Simulation summary

In1 Pd2 Ti1 (space group P63/mmc), (10-10) surface plane, 3.8 Å film; r2SCAN; work function Φ: 4.42 eV
Al3 Ga1 La1 (space group I4mm), (100) surface plane, 8.5 Å film; r2SCAN; work function Φ: 3.82 eV
Mn2 Si1 Ta1 (space group Fm-3m), (110) surface plane, 4.1 Å film; r2SCAN (remark: doubtful); work function Φ: 4.43 eV
Ac2 At2 Sn1, arsenic replacing tin in a sheet, 1 in 7; r2SCAN (remark: doubtful); work function Φ: 3.85 eV
Al7 Ta6 (space group R-3m), (10-11) surface plane, 13.1 Å film; HISS; work function Φ: 4.01 eV
Mg1 Ni1 Ti1 (space group P4/nmm), (100) surface plane, 7.5 Å film; LDA; work function Φ: 3.96 eV
Nb1 S8 W3 (space group Pm), freestanding sheet, 1 layer; rev-vdW-DF2; work function Φ: 5.81 eV
Co4 Ni2 Ru1 (space group I4mm), (100) surface plane, 6.3 Å film; PBEsol (remark: doubtful: the cells may differ in a second way, such as a distortion that only some of them made, so their differences needn't come from the stated change); work function Φ: 4.61 eV
Al3 Ca3 Pt1 Sn2 (space group P-62m), (10-10) surface plane, 12.5 Å film; r2SCAN; work function Φ: 3.30 eV
Co1 Pt2 (space group I41/amd), (001) surface plane, 17.2 Å film; r2SCAN+rVV10; work function Φ: 5.26 eV
Co1 Pd1 Pt2 (space group R-3m), (11-20) surface plane, 5.4 Å film; PBEsol; work function Φ: 5.18 eV
As2 Fe4 Y1 (space group P42/mnm), (100) surface plane, 7.1 Å film; HISS (remark: doubtful); work function Φ: 4.61 eV
As2 Hf6 V1 (space group P-62m), (10-10) surface plane, 19.1 Å film; HSE06; work function Φ: 3.51 eV
Sr2 Zn3 (space group Cmce), (110) surface plane, 9.9 Å film; sX-LDA; work function Φ: 2.83 eV
Ca3 Ge4 Ir2 (space group C2/m), (010) surface plane, 6.4 Å film; vdW-DF3-opt2; work function Φ: 4.04 eV
As1 Ir1 Sb1 (space group P21/c), (001) surface plane, 8.8 Å film; HISS; work function Φ: 4.89 eV